First-principles data

crystal  symmetry  method  result
tetragonal BeCdSn2Bi4  I-4  PET-OMAD-S (machine-learned potential)  bulk modulus 39 GPa
orthorhombic AgZrZnSn  Pmmm  SOGGA  formation energy -0.37 eV/atom